First-principles data

gas-phase reaction Al(C2H5)2Br → Al(C2H5) + CH3CH2Br by optB88-vdW//PBE0-D3(BJ) (remark: not checked against measurements) => reaction enthalpy at 298 K 299.8 kJ/mol
gas-phase reaction AlH2(iPr-amd) → AlH2(CH3CH(CH3)NC(CH3)NCHCH3) + CH3, iPr-amd: N,N'-diisopropylacetamidinate by ωB97M-V//PBE0-D3(BJ) (remark: not checked against measurements; a structure keeps a stray imaginary mode) => reaction enthalpy at 298 K 325.8 kJ/mol
gas-phase abstraction Pt(MeCp)(CH3)3 + NH2 → Pt(MeCp)(CH2)(CH3)2 + NH3 by r2SCAN-D4//ωB97X-D3(BJ) (remark: the same calculation in ωB97M-V missed its lab check on transition metals' reaction enthalpies) => reaction enthalpy at 298 K -35.4 kJ/mol
gas-phase insertion Si(CH3)3(N(CH3)2) + SiH2 → CH3N(CH3)Si(CH3)2SiH2CH3 by PBE0-D3(BJ)//ωB97X-D3(BJ) => reaction enthalpy at 298 K -234.4 kJ/mol
gas-phase abstraction Ru(EtCp)2 + CH3 → Ru(cyclo[C(CH2CH2)CHCHCHCH])(EtCp) + CH4 by r2SCAN-D4//ωB97X-D3(BJ) (remark: the same calculation in ωB97M-V missed its lab check on transition metals' reaction enthalpies) => reaction enthalpy at 298 K -18.9 kJ/mol
gas-phase reaction InH2(OMe) → InH + MeOH by CCSD(T)//PBE0-D3(BJ) (remark: not checked against measurements) => reaction enthalpy at 298 K 29.1 kJ/mol
gas-phase reaction AsH2(iPr) → AsH + C3H8 by ωB97M(2)//PBE0-D3(BJ) (remark: not checked against measurements) => reaction enthalpy at 298 K 130.7 kJ/mol
gas-phase formation of Co(CH3O)(CO)3 and CH3CHCH2 from Co(CH2CHCH2)(CO)3 and CH3OH by protonolysis by r2SCAN-D4//ωB97X-D3(BJ) (remark: the same calculation in ωB97M-V missed its lab check on transition metals' reaction enthalpies) => reaction enthalpy at 298 K 73.7 kJ/mol
the gas-phase protolysis SiH2Cl2 + H2O2 → SiH2ClOOH + HCl by CCSD(T)//ωB97X-D3(BJ) => reaction enthalpy at 298 K -3.3 kJ/mol
gas-phase formation of BCl2OOH and HCl from BCl3 and H2O2 by protonolysis by r2SCAN-D4//ωB97X-D3(BJ) => reaction enthalpy at 298 K -51.2 kJ/mol
gas-phase abstraction NbH3Cp2 + OH → NbH2Cp2 + H2O by ωB97M-V//ωB97X-D3(BJ) (remark: this method missed its lab check on transition metals' reaction enthalpies) => reaction enthalpy at 298 K -240.8 kJ/mol, Gibbs energy of reaction at 100 °C and 1 bar -246.0 kJ/mol, Gibbs energy of reaction at 200 °C and 1 bar -247.1 kJ/mol, Gibbs energy of reaction at 300 °C and 1 bar -248.2 kJ/mol, Gibbs energy of reaction at 400 °C and 1 bar -249.2 kJ/mol
gas-phase reaction Ta(OMe)5 + NH3 → Ta(NH2)(OMe)4 + MeOH by ωB97M-V//PBE0-D3(BJ) (remark: not checked against measurements) => reaction enthalpy at 298 K 45.9 kJ/mol, Gibbs energy of reaction at 298 K and 1 bar 41 kJ/mol, Gibbs energy of reaction at 500 K and 1 bar 38 kJ/mol, Gibbs energy of reaction at 700 K and 1 bar 34 kJ/mol
gas-phase reaction MoCl4(NCMe)2 + H2 → MoHCl3(NCMe)2 + HCl, NCMe: acetonitrile by ωB97M(2)//PBE0-D3(BJ) (remark: not checked against measurements) => reaction enthalpy at 298 K 100.4 kJ/mol
gas-phase reaction MnCp2 + NH3 → MnCp(NH2) + CpH by ωB97M-V//PBE0-D3(BJ) (remark: not checked against measurements; a ground state's spin is unsure) => reaction enthalpy at 298 K 79.9 kJ/mol, Gibbs energy of reaction at 298 K and 1 bar 75 kJ/mol, Gibbs energy of reaction at 500 K and 1 bar 71 kJ/mol, Gibbs energy of reaction at 700 K and 1 bar 66 kJ/mol
gas-phase reaction AsH2(NEt2) → AsH2(NHEt) + C2H4 by ωB97M(2)//PBE0-D3(BJ) (remark: not checked against measurements) => reaction enthalpy at 298 K 75.3 kJ/mol
the gas-phase addition MoOCl4 + NH3 → Mo(NH2)(OH)Cl4 by r2SCAN-D4//ωB97X-D3(BJ) (remark: not checked against measurements) => reaction enthalpy at 298 K 59.5 kJ/mol
gas-phase reaction GeH3I → GeH2 + HI by PBE0-D3(BJ) (remark: not checked against measurements) => reaction enthalpy at 298 K 234.3 kJ/mol, reaction entropy at 298 K and 1 bar 143 J/(mol K)
gas-phase reaction Al(N(CH3)2)2(iPr-amd) → Al(N(CH3)2)2 + iPr-amd, iPr-amd: N,N'-diisopropylacetamidinate by ωB97M-V//PBE0-D3(BJ) (remark: not checked against measurements) => reaction enthalpy at 298 K 513.1 kJ/mol
gas-phase reaction Y(OiPr)3 → YH(OiPr)2 + Me2CO by PBE0-D3(BJ) (remark: not checked against measurements) => reaction enthalpy at 298 K 230.9 kJ/mol, reaction entropy at 298 K and 1 bar 174 J/(mol K)
gas-phase reaction Zn(C2H5)(dmap) → Zn(C2H5) + dmap, dmap: 1-dimethylamino-2-propoxide by ωB97M(2)//PBE0-D3(BJ) (remark: not checked against measurements) => reaction enthalpy at 298 K 422.4 kJ/mol
the gas-phase abstraction Rh(EtCp)(chd) + H → Rh(cyclo[C(CH2CH2)CHCHCHCH])(chd) + H2, chd: 1,3-cyclohexadiene by PW6B95-D3(BJ)//ωB97X-D3(BJ) (remark: the same calculation in ωB97M-V missed its lab check on transition metals' reaction enthalpies) => reaction enthalpy at 298 K -12.1 kJ/mol
the gas-phase reaction Ge(vinyl)Cl3 → GeHCl3 + C2H2 by CCSD(T)//PBE0-D3(BJ) (remark: not checked against measurements) => reaction enthalpy at 298 K 176.5 kJ/mol
gas-phase reaction AlCpCl2 → AlCpCl + Cl by ωB97M-V//PBE0-D3(BJ) (remark: not checked against measurements) => reaction enthalpy at 298 K 480.6 kJ/mol
the gas-phase reaction TiBr4 + H2O → TiBr3(OH) + HBr by CCSD(T)//PBE0-D3(BJ) (remark: not checked against measurements) => reaction enthalpy at 298 K 16.5 kJ/mol
gas-phase reaction Hf(OMe)4 + H2O → Hf(OH)(OMe)3 + MeOH by r2SCAN-D4//PBE0-D3(BJ) (remark: not checked against measurements) => reaction enthalpy at 298 K 8.7 kJ/mol
the gas-phase oxidative addition Ru(CO)3 + NH3 → RuH(NH2)(CO)3 by ωB97M-V//ωB97X-D3(BJ) (remark: this method missed its lab check on transition metals' reaction enthalpies) => reaction enthalpy at 298 K -126.9 kJ/mol, Gibbs energy of reaction at 100 °C and 1 bar -67.7 kJ/mol, Gibbs energy of reaction at 200 °C and 1 bar -51.8 kJ/mol, Gibbs energy of reaction at 300 °C and 1 bar -36.1 kJ/mol, Gibbs energy of reaction at 400 °C and 1 bar -20.6 kJ/mol
the gas-phase reaction SiH3(nBu) → SiH2 + butane by CCSD(T)//PBE0-D3(BJ) => reaction enthalpy at 298 K 219.1 kJ/mol
gas-phase ligand exchange Ti(N(CH3)2)4 + AlH(CH3)2 → TiH(N(CH3)2)3 + Al(N(CH3)2)(CH3)2 by ωB97M-V//ωB97X-D3(BJ) (remark: not checked against measurements) => reaction enthalpy at 298 K -5.4 kJ/mol, Gibbs energy of reaction at 100 °C and 1 bar -2.2 kJ/mol, Gibbs energy of reaction at 200 °C and 1 bar -2.3 kJ/mol, Gibbs energy of reaction at 300 °C and 1 bar -2.6 kJ/mol, Gibbs energy of reaction at 400 °C and 1 bar -3.0 kJ/mol
the gas-phase reaction Ga(NMe2)3 + HF → GaF(NMe2)2 + HNMe2 by PBE0-D3(BJ) (remark: not checked against measurements) => reaction enthalpy at 298 K -59.5 kJ/mol, reaction entropy at 298 K and 1 bar 42 J/(mol K)
gas-phase reaction SiHCl3 + HF → SiFCl3 + H2 by r2SCAN-D4//PBE0-D3(BJ) => reaction enthalpy at 298 K -133.1 kJ/mol
gas-phase reaction SiH2(CH3)2 → SiH(CH3)2 + H by ωB97M-V//PBE0-D3(BJ) (remark: not checked against measurements) => reaction enthalpy at 298 K 395.3 kJ/mol
gas-phase reaction AlHMe2 + H2O → AlMe2(OH) + H2 by CCSD(T)//PBE0-D3(BJ) (remark: not checked against measurements) => reaction enthalpy at 298 K -133.2 kJ/mol